Within HSE06, a Zr atom (bonded to 6 O at 1.99 to 2.61 Å and 1 Cl at 3.13 Å; bonded to the added Cl; 1.5 Å into the orthorhombic Hf0.5Zr0.5O2 from the interface) at an O vacancy with added Cl (charge +3; 0.5 Å into the amorphous SiO2 from the interface) in a stack of Hf0.5Zr0.5O2 (orthorhombic, (100) orientation) on SiO2 (amorphous) (remark: one small model of the interface; the alloy is an ordered stand-in) is found to have a ground-state Zr partial charge from intrinsic atomic orbitals of 1.60 e.